DFT results

Within r²SCAN+rVV10//rev-vdW-DF2, an atomic H adlayer on Si-terminated hexagonal MoSi₂(101̄1) (1.07 nm² cell) (remark: not checked against measurements) is found to have an E_f per adsorbate at 0.9 nm⁻² (average, referenced to H₂(g)) of -0.56 eV, an E_f per adsorbate at 3.7 nm⁻² (average, referenced to H₂(g)) of -0.50 eV, an E_f per adsorbate at 5.6 nm⁻² (average, referenced to H₂(g)) of -0.43 eV, an E_f per adsorbate at 11.2 nm⁻² (average, referenced to H₂(g)) of -0.35 eV, an E_f per adsorbate at 13.1 nm⁻² (average, referenced to H₂(g)) of -0.31 eV and an E_f per adsorbate at 15.0 nm⁻² (average, referenced to H₂(g)) of -0.31 eV. Within rev-vdW-DF2, F/Rh(211) adlayer system with atomic F (1.07 nm² cell) is found to have an E_f per adsorbate at 16.9 nm⁻² (average, referenced to F₂(g)) of -2.27 eV. Within RPBE//rev-vdW-DF2, an adlayer of Me-amd on Al/Sc-terminated Al3Sc(111) (1.16 nm² cell, Me-amd: N,N'-dimethylacetamidinate) (remark: not checked against measurements; the surface itself rearranges; a forced packing, past saturation) is found to have a mean formation energy per adsorbate at 4.3 per nm², referenced to CH₄(g), NH₃(g) and H₂(g) of 6.32 eV. NH₂ adsorbed on Ni-terminated δ-Ni₂Si(100) (axes b < a < c) (1.05 nm² cell) was studied in optB88-vdW//rev-vdW-DF2 (remark: not checked against measurements; the surface itself rearranges; at best metastable in rev-vdW-DF2; a forced packing, past saturation), where its mean formation energy per adsorbate at 15.3 per nm², against NH₃(g) and H₂(g) equals 0.36 eV. Within rev-vdW-DF2, an adlayer of SiH3 on Mo(111) (1.2 nm² cell) (remark: lies above a mixture of thinner and denser layers in rev-vdW-DF2) is found to have a mean formation energy per adsorbate at 1.7 per nm², against SiH₄(g) and H₂(g) of -2.69 eV, a mean formation energy per adsorbate at 2.5 per nm², against SiH₄(g) and H₂(g) of -2.78 eV, a mean formation energy per adsorbate at 3.3 per nm², against SiH₄(g) and H₂(g) of -2.86 eV and a mean formation energy per adsorbate at 4.2 per nm², against SiH₄(g) and H₂(g) of -2.88 eV. adsorbed NH on the Hf/N-terminated (100) surface of HfN (1.03 nm² cell) was studied in rev-vdW-DF2 (remark: not checked against measurements; the program warned about an electronic state), where its mean formation energy per adsorbate at 1.0 per nm², against NH₃(g) and H₂(g) equals -0.12 eV. an adlayer of Cp on Si-terminated ZrSi2(021) (axes c < a < b) (1.53 nm² cell) was studied in optB88-vdW//rev-vdW-DF2 (remark: not checked against measurements; at best metastable in rev-vdW-DF2; a forced packing, past saturation), where its mean formation energy per adsorbate at 6.6 per nm², against CH₄(g) and H₂(g) equals 6.40 eV. Within optB88-vdW//rev-vdW-DF2, acac-covered Ir(111) (1.03 nm² cell, acac: acetylacetonate) (remark: not checked against measurements; at best metastable in rev-vdW-DF2; a forced packing, past saturation) is found to have a mean formation energy per adsorbate at 4.8 per nm², referenced to CH₄(g), H₂O(g) and H₂(g) of 5.25 eV. Cl/W(110) adlayer system with atomic Cl (1.14 nm² cell) was studied in rev-vdW-DF2, where its E_f per adsorbate at 12.3 nm⁻² (average, referenced to Cl₂(g)) equals -2.10 eV and its E_f per adsorbate at 14.1 nm⁻² (average, referenced to Cl₂(g)) equals -1.68 eV. Within r²SCAN+rVV10//rev-vdW-DF2, adsorbed CH₂CHCH₂ on the Al/Ni-terminated (110) surface of NiAl (0.94 nm² cell) (remark: not checked against measurements) is found to have a mean formation energy per adsorbate at 1.1 per nm², against CH₄(g) and H₂(g) of 3.13 eV, a mean formation energy per adsorbate at 2.1 per nm², against CH₄(g) and H₂(g) of 3.19 eV, a mean formation energy per adsorbate at 3.2 per nm², against CH₄(g) and H₂(g) of 3.23 eV, a mean formation energy per adsorbate at 4.3 per nm², against CH₄(g) and H₂(g) of 3.25 eV, a mean formation energy per adsorbate at 5.3 per nm², against CH₄(g) and H₂(g) of 3.56 eV and a mean formation energy per adsorbate at 8.5 per nm², against CH₄(g) and H₂(g) of 4.12 eV. an adlayer of atomic P on Al-terminated RuAl(100) (1.07 nm² cell) was studied in r²SCAN+rVV10//rev-vdW-DF2 (remark: not checked against measurements), where its mean formation energy per adsorbate at 16.7 per nm², against PH₃(g) and H₂(g) equals -0.31 eV and its mean formation energy per adsorbate at 22.3 per nm², against PH₃(g) and H₂(g) equals 0.07 eV. Within optB88-vdW//rev-vdW-DF2, atomic H adlayer on Si-terminated tetragonal WSi₂(112) (1.24 nm² cell) (remark: not checked against measurements; lies above a mixture of thinner and denser layers in rev-vdW-DF2) is found to have an E_f per adsorbate at 14.5 nm⁻² (average, referenced to H₂(g)) of -0.20 eV. an adsorbed layer of atomic carbon on NiSi(010) (Ni/Si-terminated, cell axes b < a < c) (1.16 nm² cell) was studied in r²SCAN+rVV10//rev-vdW-DF2 (remark: not checked against measurements), where its mean formation energy per adsorbate at 0.9 per nm², against CH₄(g) and H₂(g) equals 1.84 eV, its mean formation energy per adsorbate at 3.5 per nm², against CH₄(g) and H₂(g) equals 1.87 eV, its mean formation energy per adsorbate at 5.2 per nm², against CH₄(g) and H₂(g) equals 2.13 eV and its mean formation energy per adsorbate at 6.9 per nm², against CH₄(g) and H₂(g) equals 2.25 eV. Within r²SCAN+rVV10//rev-vdW-DF2, CH₃O/CoSi₂(111) adlayer system with Si termination (1.12 nm² cell) (remark: not checked against measurements; the surface itself rearranges; the thin slab's top layer has slid) is found to have a mean formation energy per adsorbate at 6.3 per nm², referenced to CH₄(g), H₂O(g) and H₂(g) of 0.00 eV, a mean formation energy per adsorbate at 8.1 per nm², referenced to CH₄(g), H₂O(g) and H₂(g) of 0.02 eV, a mean formation energy per adsorbate at 9.0 per nm², referenced to CH₄(g), H₂O(g) and H₂(g) of 0.19 eV and a mean formation energy per adsorbate at 9.9 per nm², referenced to CH₄(g), H₂O(g) and H₂(g) of 0.32 eV. Within r²SCAN+rVV10//rev-vdW-DF2, Al(CH₃)* on Ru(101̄1) (0.93 nm² cell) (remark: not checked against measurements) is found to have a mean energy of formation per adsorbate from Al(s), CH₄(g) and H₂(g) at 1.1 per nm² of -1.59 eV, a mean energy of formation per adsorbate from Al(s), CH₄(g) and H₂(g) at 2.2 per nm² of -1.64 eV, a mean energy of formation per adsorbate from Al(s), CH₄(g) and H₂(g) at 5.4 per nm² of -1.62 eV, a mean energy of formation per adsorbate from Al(s), CH₄(g) and H₂(g) at 6.5 per nm² of -1.60 eV, a mean energy of formation per adsorbate from Al(s), CH₄(g) and H₂(g) at 7.6 per nm² of -1.54 eV and a mean energy of formation per adsorbate from Al(s), CH₄(g) and H₂(g) at 8.6 per nm² of -1.47 eV. Within RPBE//rev-vdW-DF2, BH* on Pt(111) (1.29 nm² cell) (remark: the surface itself rearranges; at best metastable in rev-vdW-DF2) is found to have a mean formation energy per adsorbate at 21.8 per nm², against BH₃(g) and H₂(g) of -0.83 eV and a mean formation energy per adsorbate at 22.5 per nm², against BH₃(g) and H₂(g) of -0.80 eV. Within optB88-vdW//rev-vdW-DF2, O overlayer of adatoms on Al-terminated Al₃Ti(110) (1.4 nm² cell) (remark: not checked against measurements; the surface itself rearranges; lies above a mixture of thinner and denser layers in rev-vdW-DF2; may be far too high, as forms that rebuild the surface were set aside) is found to have an E_f per adsorbate at 12.9 nm⁻² (average, referenced to O₂(g)) of -4.53 eV, an E_f per adsorbate at 15.0 nm⁻² (average, referenced to O₂(g)) of -4.55 eV and an E_f per adsorbate at 17.1 nm⁻² (average, referenced to O₂(g)) of -4.57 eV. an adlayer of atomic N on Si-terminated C49-TiSi2(021) (axes a < c < b) (1.36 nm² cell) was studied in RPBE//rev-vdW-DF2 (remark: not checked against measurements; the surface itself rearranges; at best metastable in rev-vdW-DF2; may be far too high, as forms that rebuild the surface were set aside), where its E_f per adsorbate at 16.2 nm⁻² (average, referenced to N₂(g)) equals -0.42 eV. adsorbed N(CH₃)₂ on the N/Ti-terminated (100) surface of TiN (1.07 nm² cell) was studied in rev-vdW-DF2 (remark: not checked against measurements; a forced packing, past saturation), where its mean formation energy per adsorbate at 6.5 per nm², referenced to CH₄(g), NH₃(g) and H₂(g) equals 1.97 eV. an adsorbed layer of iodine atoms on the mixed Mo–N termination of beta-Mo₂N(001) (1.08 nm² cell) was studied in RPBE//rev-vdW-DF2 (remark: not checked against measurements), where its E_f per adsorbate at 6.5 nm⁻² (average, referenced to I2(g)) equals -1.46 eV. CH₃C* on Si-terminated PtSi(011) (axis setting b < a < c) (1.58 nm² cell) was studied in optB88-vdW//rev-vdW-DF2 (remark: not checked against measurements; the surface itself rearranges; at best metastable in rev-vdW-DF2), where its mean formation energy per adsorbate at 5.1 per nm², against CH₄(g) and H₂(g) equals 2.39 eV and its mean formation energy per adsorbate at 8.2 per nm², against CH₄(g) and H₂(g) equals 2.51 eV. an adlayer of BH on Cu(111) (0.9 nm² cell) was studied in optB88-vdW//rev-vdW-DF2, where its mean formation energy per adsorbate at 1.1 per nm², against BH₃(g) and H₂(g) equals -0.20 eV, its mean formation energy per adsorbate at 6.7 per nm², against BH₃(g) and H₂(g) equals -0.92 eV, its mean formation energy per adsorbate at 11.1 per nm², against BH₃(g) and H₂(g) equals -0.94 eV, its mean formation energy per adsorbate at 15.5 per nm², against BH₃(g) and H₂(g) equals -0.87 eV and its mean formation energy per adsorbate at 18.9 per nm², against BH₃(g) and H₂(g) equals -0.81 eV. Within RPBE//rev-vdW-DF2, an adlayer of atomic Si on Co(0001) (0.85 nm² cell) (remark: not checked against measurements) is found to have a mean formation energy per adsorbate at 1.2 per nm², against SiH₄(g) and H₂(g) of -0.11 eV, a mean formation energy per adsorbate at 11.8 per nm², against SiH₄(g) and H₂(g) of -0.56 eV, a mean formation energy per adsorbate at 14.1 per nm², against SiH₄(g) and H₂(g) of -0.48 eV and a mean formation energy per adsorbate at 18.8 per nm², against SiH₄(g) and H₂(g) of -0.18 eV. a layer of adsorbed CH₃CH(CH₂)CH₃ on the Al-terminated γ-TiAl(110) slab (1.37 nm² cell) was studied in r²SCAN+rVV10//rev-vdW-DF2 (remark: not checked against measurements; the surface itself rearranges; at best metastable in rev-vdW-DF2; may be far too high, as forms that rebuild the surface were set aside; the slab's lower magnetic state isn't used), where its mean formation energy per adsorbate at 6.6 per nm², against CH₄(g) and H₂(g) equals 3.76 eV.